a-SiO2 with an OH site density of 4.1 sites/nm², reaction C6H15OSi* + H* → C6H16OSi at a full inhibitor layer of (tert-butyl)(dimethylamino)dimethylsilane (bound by SiMe2(tBu)(NMe2) + H* → SiC6H15* + C2H7N; 2.1 per nm²), 1.45 nm² of surface per supercell; transition-state theory on HSE06-D3(BJ)//r2SCAN+rVV10 (remark: r2SCAN+rVV10 missed its lab check on layers' densities and losses; one patch of a glass that a learned potential made; the adsorbed product is no minimum; the loss may only thin the layer; the products lie above the transition state; the slab has a lower form); log10 of the net rate per site in s⁻¹, ignoring competing reactions (150 °C): -9.6; log10 of the net rate per site in s⁻¹, ignoring competing reactions (250 °C): -4.0; log10 of the net rate per site in s⁻¹, ignoring competing reactions (350 °C): -0.2; log10 of the net rate per site in s⁻¹, ignoring competing reactions (450 °C): 2.5